DFT-PBEsol predicts that a Sc3Se2S(0 0 1) slab [Immm] (11.4 Å thin film) has a N(E) within ~0.2 eV of E_F of 0.503 states/eV per atom.